With LDA+SOC, we obtain for Rb2PdH6 (Fm-3m) a formation energy from the elements of -0.38 eV atom⁻¹. Calculations on Sc2PAlO6 (R3) with AM05 (remark: doubtful: it includes the strain energy of another functional's geometry) yield a formation energy from the elements of -2.77 eV atom⁻¹. With BLYP, we obtain for Zr2Ni2Cu (C2/c) (remark: doubtful: it includes the strain energy of another functional's geometry) a formation energy from the elements of -0.36 eV atom⁻¹. With PBEsol, we obtain for Y3ScGa4 (Im-3m) a formation energy from the elements of -0.62 eV atom⁻¹. With PET-OMat-S (machine-learned potential), we obtain for FeNi5 (P-62m) a formation energy from the elements of -0.04 eV atom⁻¹. Calculations on KTaF6 (R-3m) with PET-MAD-S 1.6 (machine-learned potential) yield a formation energy from the elements of -3.47 eV atom⁻¹. With r2SCAN, we obtain for TaIr (Pm-3m) a formation energy from the elements of -0.30 eV atom⁻¹. Calculations on Mo2TiSe6 (C2/m) with LDA (remark: doubtful: it includes the strain energy of another functional's geometry) yield a formation energy from the elements of -0.74 eV atom⁻¹. With rev-vdW-DF2, we obtain for Sn2In2Te5 (P3m1) (P3m1 order with 21% unlike pairs) a formation energy from the elements of -0.27 eV atom⁻¹. With r2SCAN+D3(BJ), we obtain for UNTe (P4/nmm) a formation energy from the elements of -1.44 eV atom⁻¹. With MS-B86bl, we obtain for Au5Al (P4/mmm) a formation energy from the elements of -0.21 eV atom⁻¹. With LDA, we obtain for HfV5Cr2 (I4/mmm) a formation energy from the elements of 0.14 eV atom⁻¹. With rev-vdW-DF2, we obtain for AlSiTe3 (C2/m) a formation energy from the elements of -0.26 eV atom⁻¹. Calculations on CaMoS4 (I41/a) with PBEsol yield a formation energy from the elements of -0.87 eV atom⁻¹. With PBEsol, we obtain for Pb3RuFe2O9 (P4/mmm) a formation energy from the elements of -1.18 eV atom⁻¹. With rMS-RPBEl, we obtain for VSn4 (I-42m) (remark: doubtful: it includes the strain energy of another functional's geometry) a formation energy from the elements of -0.02 eV atom⁻¹.